DFT results

At the optB88-vdW//rev-vdW-DF2 level, SiH2F(ads) → SiH2(ads) + F(ads) on the Mo(321) surface (remark: the same calculation in rev-vdW-DF2 missed its lab check) shows an activation barrier relative to the adsorbed reactant of 0.63 eV.
According to rev-vdW-DF2, CH3CH2CH2* → CH3CH2CH* + H* on the Al-terminated θ-CuAl2(001) surface (remark: this method missed its lab check) has an activation barrier relative to the adsorbed reactant of 1.46 eV.
At the HSE06 on r2SCAN+rVV10 geometries level, a free-standing (001) slab of polar orthorhombic (Pca21) HfO2 with 8 cation layers (26 Å² surface cell, each face with 2 O replaced at 2 F per O, polar along [001], faces identified by polarization as cut) (remark: not checked against measurements; the film left that phase as it relaxed, and what it became depends on the search; rough, as the bare film leaves this phase) shows a total-energy change per oxygen atom of the bare film replaced by 2 F, with uptake of HF and release of H2O (exothermic if negative) of -2.352 eV.
According to rev-vdW-DF2, an ordered monolayer of the amine C8H19N (R-NH2 → RNH2*, R = octyl) on bare monoclinic WO3(001) (remark: this kind of calculation missed its lab check) has an energetically most favourable coverage on a per-molecule basis, of 1.84 and 3.69 of 3.69 molecules/nm².
According to transition-state theory on r2SCAN+rVV10, trichloro(propyl)silane adsorbed on bare TiN(100) slab (surface cell area 1.16 nm²) (remark: not checked against measurements) has an Arrhenius activation energy for molecular desorption (250 °C) of 1.81 eV, a log10 of the frequency factor for molecular desorption in s⁻¹ at 250 °C of 18.7, a log10 k_des (k_des in s⁻¹) for desorption of the intact molecule at 150 °C of -2.8, a log10 k_des (k_des in s⁻¹) for desorption of the intact molecule at 250 °C of 1.3, a log10 k_des (k_des in s⁻¹) for desorption of the intact molecule at 350 °C of 4.1 and a log10 k_des (k_des in s⁻¹) for desorption of the intact molecule at 450 °C of 6.1.
At the r2SCAN-D4/SMD//B3LYP-D4 level, the aqueous cleavage of the Si-Si bond of Si(SiH3)2(OH)-SiH3 (a cluster model of silicon) by HF2⁻ (2 further explicit waters, etchant at 1 mol/L, associative path) (remark: this method missed its lab check) shows a Gibbs free energy of the reactant complex relative to the separated reactants at 25 °C of 14.3 kJ mol⁻¹, a Gibbs free energy of the first transition state (Si-F bond formation and 2 H transfers) relative to the separated reactants at 25 °C of 50.9 kJ mol⁻¹, a G_rel of the 1st intermediate (adduct, T = 25 °C, referenced to separated reactants) of 38.9 kJ mol⁻¹, a ΔG_TS2 (Si-Si breaking, T = 25 °C, relative to the free reactants) of 77.2 kJ mol⁻¹, a Gibbs free energy of the second intermediate (bond cleaved, new group on the central atom) relative to the separated reactants at 25 °C of 68.3 kJ mol⁻¹ and a product-complex free energy at 25 °C, referenced to the free reactants of -80.5 kJ mol⁻¹.
At the scalar-relativistic Hartree-Fock level, an isolated pair of neutral He and Ta atoms (lowest electronic state found, relative to the separate atoms) (remark: not checked against measurements; lacks spin-orbit coupling, which matters here) shows an interaction energy at a separation of 2 Å of 0.538 eV, an interaction energy at a separation of 2.2 Å of 0.429 eV, an interaction energy at a separation of 2.4 Å of 0.374 eV, an interaction energy at a separation of 2.6 Å of 0.278 eV, an interaction energy at a separation of 2.8 Å of 0.196 eV and an interaction energy at a separation of 3 Å of 0.135 eV.
According to ωB97M-V//ωB97X-D3(BJ), gas-phase NO elimination from Co(CO)3(NO)⁻ yielding Co(CO)3⁻ (remark: not checked against measurements; the double hybrid and the other functionals disagree; spin-contaminated) has a dissociation energy D_0 of 1.42 eV.
At the ωB97X-D3(BJ) level, the gas-phase reaction Ru(C2H5)Cp(CO) + HOSiH2OSiH2OH → RuH(OSiH2OSiH2OH)(C2H5)Cp(CO) (second reactant: a molecular model of a pair of neighbouring silanols; surface modeled: silica) (remark: a species has a lower, rearranged form) shows a hydrogen–oxygen distance across the broken bond in the product of 2.29 Å, a Mayer bond index for the cleaved H-O bond in the product of 0.00, a product Ru-H bond length (bond formed by the reaction) of 1.58 Å, a Mayer bond order of the new Ru-H bond in the product of 0.78, a product Ru-O bond length (bond formed by the reaction) of 2.07 Å and a Mayer bond order of the new Ru-O bond in the product of 0.51.
At the r²SCAN level, interstitial H near the a-HfO2/a-In3GaZn2O8 interface (3.6 Å inside a-In3GaZn2O8 from interface 2, coordinated by 1 O (q = +1) or 1 In (q = -1), E_F = E_V of a-In3GaZn2O8, H2 molecule reference) (remark: one site in one model; not checked against measurements) shows an E_form(q = +1) of -1.85 eV and an E_form(q = -1) of 3.01 eV.
According to RPBE//r2SCAN+rVV10, the etch step (*Si)2SiF2 + H2O(g) → (*Si)SiF2(OH) + *SiH (H2O breaking the Si-Si back bond; once the site has reacted with 1 F2) on F-terminated Si(100)-(2×1) (one F per dimer atom) (cell area 1.18 nm²) (remark: not checked against measurements) has a reactant adsorption energy (negative if bound) of 0.01 eV, a product energy relative to the separated reactants of -0.45 eV and an energy change on forming the product from the separated reactants at the most favourable site identified of -0.44 eV.
According to r²SCAN, Ge dangling bond with two Ge and one O back bonds near the Ge(001)/GeO2 interface (0.9 Å into the Ge from interface 1, total charge 0, reaction: Ge-H + HF → Ge-F + H2) (remark: one path at one site in one model; not checked against measurements) has an initial-state energy relative to the isolated neutral passivated site and gas-phase HF of -0.19 eV, a ΔE_TS relative to a lone neutral passivated DB and HF gas of 1.37 eV, a final-state energy relative to the isolated neutral passivated site and gas-phase HF of -0.27 eV and an asymptotic reaction energy (separated reactants to separated products) of -0.39 eV.
At the rev-vdW-DF2 on r2SCAN+rVV10 geometries level, the reaction Hf-O + NH3 → Hf-NH2 + H-O of one molecule with one Hf-O bond in HfSiO4 glass (lowest among the bonds of this kind examined) (remark: the same calculation in r2SCAN+rVV10 missed its lab check on reaction energies; a learned potential made the glass; the search is unsure in glasses with a metal; the attacked bond doesn't fully break) shows an energy of reaction from the separated gas molecule and glass, negative when energetically favored of -0.84 eV.
According to rev-vdW-DF2, Ni5Al3 (Cmmm) has an average volume per atom of 12 A^3/atom.
According to r²SCAN, an O atom (bonded to 2 Ga and 1 Zn; 3.15 Å from the defect) at interstitial H (charge +1; as a hydroxyl; nearest metals Ga at 2.4 Å, Ga at 2.4 Å, Ga at 2.7 Å, Ga at 2.8 Å and Ga at 3.2 Å) in amorphous In-Ga-Zn oxide (In:Ga:Zn = 1:2:1) (remark: not checked against measurements; a learned potential made the glass; includes a lasting rearrangement of the glass; without the cell's charged background, about 0.2 eV higher per unit of positive charge; with the core hole its sign may differ) has an initial-state contribution to the O 1s binding energy shift from the average over O atoms in the defect-free film of 0.33 eV and an O 1s binding energy shift in the initial-state approximation, relative to the same atom without the defect of 0.26 eV.
At the r2SCAN ΔSCF on r2SCAN+rVV10 geometries level, a C atom (bonded to 2 H, O and C) of intact adsorbed EtOH on bare (111)-oriented iridium surface (surface coverage 0.98 nm⁻²) (remark: not checked against measurements) shows a core-level C 1s binding-energy shift (relative to C bonded to 2 H, O and C in gaseous EtOH, after adding the adsorbate-free surface's work function) of -0.76 eV, an initial-state part of the C 1s shift (relative to C bonded to 2 H, O and C in gaseous EtOH, after adding the adsorbate-free surface's work function) of 1.69 eV and a final-state (screening) part of the C 1s shift (relative to C bonded to 2 H, O and C in gaseous EtOH, after adding the adsorbate-free surface's work function) of -2.45 eV.
At the HSE06-D3(BJ)//r2SCAN+rVV10 level, the reaction O-H* + AlCl3 → O-AlCl2* + HCl (first ligand exchange) on hydroxylated (0001) slab of hexagonal La2O3 bearing 10.0 OH per square nanometer of surface (1.20 nm² supercell) (remark: not checked against measurements) shows an adsorption energy before reaction (negative if bound) of -3.82 eV, a reaction energy with both reactants and products at infinite separation of -2.61 eV, a ΔE_rxn from the separated reactants to the adsorbed products, prior to desorption of -3.13 eV and an energy cost of desorbing the gaseous product from the surface of 0.51 eV.
According to r2SCAN + spin-orbit coupling + Boltzmann transport with a constant mean free path, PtHg2 (P4/mmm) (r2SCAN structure) (remark: not checked against measurements; the lattice has imaginary phonons at 295 K in one or more functionals) has a transverse orbital magnetoresistance Δρ/ρ at Bλ = 100 T nm (averaged over three axes) of 0.36 %, a transverse orbital magnetoresistance Δρ/ρ at Bλ = 1000 T nm (averaged over three axes) of 15 %, an orbital contribution to the longitudinal magnetoresistance at Bλ = 100 T nm, averaged over x, y and z of 0.17 % and an orbital contribution to the longitudinal magnetoresistance at Bλ = 1000 T nm, averaged over x, y and z of 7.3 %.
According to rev-vdW-DF2 with spin-orbit coupling, 3-layer MoSe2 with AbA BcB CbC stacking (stacking notation starts at the bottom, capitals mark anions) (remark: not checked against measurements) has a contribution of layer 2 from the bottom to the conduction band minimum of 46 % and a contribution of layer 3 from the bottom to the conduction band minimum of 22 %.
According to rev-vdW-DF2, the band of the antisymmetric C-H stretch of CH3 bonded to N (the higher in wavenumber of 2 such; 4 modes per cell) at the reacting site before the step O-H* + O-Hf(C5H5)(NMe2)2* → (O)2Hf(C5H5)(NMe2)* + HNMe2 (earlier: HfCp(NMe2)3 binds at O-H and loses NMe2 as HNMe2) on amorphous SiO2 slab bearing 4.1 OH per square nanometer of surface (1.5 nm² surface cell) (remark: such values missed their lab check in r2SCAN+rVV10; one small patch, and a learned potential made the glass) has an intensity-weighted average harmonic wavenumber of 2984 cm-1.
At the transition-state theory on r2SCAN+rVV10 level, a lone Ti ad-atom on Ru(0001) (remark: this method missed its lab check on barriers; the program warned about an electronic state) shows a jump rate per path along the easiest diffusion direction at 25 °C of 730000 s⁻¹, a jump rate per path along the easiest diffusion direction at 100 °C of 1.6e+07 s⁻¹, a jump rate per path along the easiest diffusion direction at 250 °C of 5.5e+08 s⁻¹ and a jump rate per path along the easiest diffusion direction at 400 °C of 3.9e+09 s⁻¹.
At the harmonic transition-state theory on RPBE//rev-vdW-DF2 level, breakdown of CH3CH already adsorbed on Al/Co-terminated CoAl(110) into CH3* and CH* shows a log₁₀ of the forward rate constant k_f (s⁻¹) at 200 °C of -0.8, a log₁₀ of the forward rate constant k_f (s⁻¹) at 300 °C of 1.5, a log₁₀ of the forward rate constant k_f (s⁻¹) at 400 °C of 3.2 and a log10(k_rev/s⁻¹) at 300 °C, per site at unit coverages of 1.1.
According to r2SCAN-D4//ωB97X-D3(BJ), the gas-phase dissociative electron attachment e⁻ + Hguan → guan⁻ + H (parent molecule: N,N'-diisopropyl-N'',N''-dimethylguanidine, guan: the neutral radical of the N,N'-diisopropyl-2-dimethylamidoguanidinato ligand) (remark: not checked against measurements) has a thermochemical threshold at 0 K of 2.01 eV.
At the HSE06 on r2SCAN geometries level, an In atom (bonded to 6 O at 2.08 to 2.35 Å) in a-InGaZnO4 obtained at a quenching rate of 270 K ps⁻¹ (melt-quench model no. 2, without defects) (remark: such values missed their lab check, which had only other elements; a learned potential made the glass) shows a ¹¹⁵In NQCC (C_Q) of 124 MHz.
According to r2SCAN with HSE06 band edges, a W substitutional on Al (WAl) in InAl7N8 (Cm) (ordered alloy, 4b site with 4 N nearest neighbors at an average distance of 1.90 Å, Δμ_W = -1.09 eV and Δμ_Al = -3.06 eV relative to the elemental phases) (remark: not checked against measurements) has a defect formation energy ΔH_D,q (q = +2, E_F = E_V) of -1.93 eV, a defect formation energy ΔH_D,q (q = +1, E_F = E_V) of 0.35 eV, a defect formation energy ΔH_D,q (q = 0, E_F = E_V) of 4.06 eV, a defect formation energy ΔH_D,q (q = -1, E_F = E_V) of 8.52 eV and a formation energy (E_F = E_g/2) of 2.60 eV.
At the HISS + one-dimensional multiphonon theory with HSE06 coupling level, the Ta interstitial (Ta_i) in 4H-carborundum (overall spin moment 1 μB when the defect charge is 0, 0 μB when it is -1) (remark: such values missed their lab check badly, and real capture can be far faster) shows a direct NMP electron capture cross section, 300 K, charge state 0 of 2.2e-15 cm².
According to r²SCAN, an N vacancy near the interface of SiO2 on GaN(1-100) (1.7 Å into the GaN from interface 1, total charge +2, reaction: H in the N vacancy → the vacancy + H on a nearby anion) (remark: one path at one site in one model; may include a change elsewhere in the stack; not checked against measurements) has an activation barrier in the forward direction of 1.70 eV, an activation energy of the reverse reaction of 1.61 eV and an energy difference between final and initial states, E_f − E_i of 0.09 eV.
At the transition-state theory with Eckart tunneling on ωB97M-V//ωB97X-D3(BJ) level, the formation of IrCl2 and CH3Cl from IrCl3 and CH3 via gas-phase abstraction (remark: not checked against measurements; overstated, as the saddle lies below the reactants; strong spin-orbit coupling is left out) shows a log10 of the reaction efficiency k/k_coll at 100 °C in the high-pressure limit of -4.3, a log10 of the reaction efficiency k/k_coll at 200 °C in the high-pressure limit of -4.4, a log10 of the reaction efficiency k/k_coll at 300 °C in the high-pressure limit of -4.5 and a log10 of the reaction efficiency k/k_coll at 400 °C in the high-pressure limit of -4.5.
According to r²SCAN, an O atom (bonded to 4 In; 2.77 Å from the defect) at an O vacancy holding two H (charge +2; as one H on metal and a hydroxyl; the missing O was bonded to 1 In and 2 Ga; nearest metals Ga at 1.6 Å, In at 2.1 Å, Ga at 2.7 Å, Ga at 3.0 Å and In at 3.2 Å) in amorphous In-Ga oxide (In:Ga = 1:1) (remark: not checked against measurements; a learned potential made the glass; without the cell's charged background, about 0.2 eV higher per unit of positive charge; with the core hole its sign may differ) has an initial-state contribution to the O 1s binding energy shift from the average over O atoms in the defect-free film of -0.21 eV and an O 1s binding energy shift in the initial-state approximation, relative to the same atom without the defect of 0.01 eV.
At the r²SCAN level, an oxygen divacancy (VO–VO) in wurtzite beryllium monoxide (P6_3mc) (ground-state structure at each charge state q) (remark: not checked against measurements) shows a ΔV_rel (q = +2, E_F = E_V) of 3.4 Å³, a relaxation volume ΔV_rel of the +2 charge state, Fermi energy at the conduction band edge of 19.3 Å³, a gradient of formation energy against tensile biaxial strain, (001) plane, charge +2, p-type limit (E_F at VBM) of 15 meV/%, a strain derivative of the defect formation energy for uniaxial stress along [100] (tensile strain positive), charge state +2, E_F at the VBM, minimum over defect orientations of -1 meV/% and a strain coefficient of the formation energy (tension positive) for uniaxial loading along [100] with free lateral relaxation, most positive over orientations, charge +2, Fermi level at E_V of 9 meV/%.
At the B2GP-PLYP-D3(BJ)//ωB97X-D3(BJ) level, gaseous MoO2(OiPr) (name: isopropoxodioxomolybdenum) (remark: not checked against measurements) shows a vertical ionization energy of 8.35 eV, an adiabatic IE of 8.09 eV, an electron affinity at the fixed neutral geometry of 1.42 eV, an adiabatic EA of 1.68 eV and a vertical photodetachment energy of the anion of 1.77 eV.
According to ωB97X-D3(BJ), the transition state of the gas-phase abstraction SiHCl3 + O → SiCl3 + OH (triplet path) has a breaking Si–H bond length of 1.57 Å, a Mayer bond order of the breaking Si–H bond of 0.70, a forming O–H bond length of 1.38 Å and a MBO(O···H) for the bond being formed of 0.31.